Within GGA-PBEsol, K₂HfBr₆ (space group C2/m, no. 12) is found to have a volume of 32.3 Å³ per atom.
LuHfPd₂ (space group Pm, no. 6) was studied in HSE, where its volume equals 19.7 Å³ per atom.
Fe₂CoPt₃ (space group P2/m, no. 10) was studied in EAM (force field), where its volume equals 12.8 Å³ per atom.
Within LDA, Cd₂SCl₂ (space group P-3m1, no. 164) is found to have a volume of 21.4 Å³ per atom.